| Compound | System | Theory | Remark | Result |
|---|---|---|---|---|
| low-density a-InGaZnO4 (ρ = 4.75 g/cm³) | O atom (bonded to 2 Ga and 1 Zn; 2.55 Å from the defect) at an O vacancy holding two H (charge 0; as two H on metals; the missing O was bonded to 2 In, 1 Ga and 1 Zn; nearest metals In at 2.0 Å, Ga at 2.3 Å, In at 2.5 Å, Zn at 2.5 Å and Zn at 3.4 Å) | r2SCAN | such values missed their lab check; a learned potential made the glass | quadrupole coupling C_Q of ¹⁷O 5.05 MHz; field-gradient asymmetry η 0.87 |
| MoOCl4 adsorption complex on an amorphous SiO2 surface carrying Si-CH3 groups (4.1 groups/nm²) | adsorbed without dissociation, 0.69/nm² | rev-vdW-DF2//r²SCAN+rVV10 | not checked against measurements; one small patch, and a learned potential made the glass | adsorption energy (negative if bound) -0.50 eV |